H/Ru(0001) (1 ML, fcc hollow), surface Ru atom (bonded to 2 H and 9 Ru, and to O of the adsorbate; level with the adsorbate-free surface's top heavy atom; one of 3 alike) beside reacted HCHO (turned into CH3O (with H from the slab, on Ru)), surface concentration Γ = 0.99 nm⁻²; r2SCAN on r2SCAN+rVV10 geometries (remark: other products may be lower); initial-state Bader charge of Ru (no core hole) 0.29 e; QTAIM charge of Ru in the presence of the core hole, including the hole's charge -0.03 e